Computed values

CoCu4Al5 [C2/m], (010) surface, 6.0 Å film | DFT-PBEsol | surface energy 1.7 J/m2